freestanding Hf0.5Zr0.5O2 membrane with (101) faces and 4 cation layers, derived from the polar oIII polymorph (Pca2_1), polar c axis, alternating Hf/Zr planes, 1 × (F⁻ added to the positive face, O → F on the negative face) per 37 Å² surface cell; HSE06 on r²SCAN+rVV10 geometries (remark: not checked against measurements); surface energy (mean of both faces, relative to the crystal and free HF and H2O at 0 K) 0.92 J/m2; energy relative to the bulk monoclinic (P21/c) phase and free HF and H2O at 0 K 593.9 meV per cation; energy of the crystal that it was cut from relative to the bulk monoclinic (P21/c) phase 66.5 meV per cation; energy change from the bare film (per pair of charges put on the faces, taking up HF and giving off H2O, negative if favorable) -3.547 eV; vacuum level at the polarization's positive face minus that at its negative face -0.96 eV; change in ionisation energy from the bare film (from the bulk band edge, mean of both faces) 1.33 eV
a free-standing (100) film of 8 cation layers cut from tetragonal (P42/nmc) HfO2, indexed on a 3.6 × 3.6 × 5.2 Å cell, with 2 H2O taken up on each face per 37 Å² cell; one-shot HSE06 on r²SCAN+rVV10 orbitals and geometries (remark: the same calculation in r2SCAN+rVV10 missed its lab check); surface energy (mean of both faces, relative to the crystal and free H2O at 0 K) 0.13 J/m2
freestanding ZrO2 membrane with (111) faces and 5 cation layers, derived from the polar oIII polymorph (Pca2_1), c as polar axis, F⁻ bound to the positive polar surface and F on O sites of the negative one, areal density 1 per 46 Å² each; LDA on r²SCAN+rVV10 geometries (remark: not checked against measurements); surface energy (mean of both faces, relative to the crystal and free HF and H2O at 0 K) 0.95 J/m2; energy relative to the bulk monoclinic (P21/c) phase and free HF and H2O at 0 K 313.0 meV per cation; energy of the crystal that it was cut from relative to the bulk monoclinic (P21/c) phase 40.1 meV per cation; energy change from the bare film (per pair of charges put on the faces, taking up HF and giving off H2O, negative if favorable) -3.304 eV; vacuum level at the polarization's positive face minus that at its negative face 0.30 eV